{"compound": "CoNiSi2", "space_group": "P21", "system": "(10-1) surface, no spin", "method": "DFT-r2SCAN", "workfunction [eV]": 4.85}